First-principles data

| Crystal | Symmetry | Case | Method | Remark | Transition-state energy ETS for dissociative adsorption of H2 with the RPBE functional [eV] | Dissociative chemisorption energy of H2 with fragments on neighbouring sites at the RPBE level [eV] |
|---|---|---|---|---|---|---|
| rhombohedral TiPt6Sn | #166 | (0001) facet | RPBE | on (0001), nearest to Pt | 0.26 | -0.19 |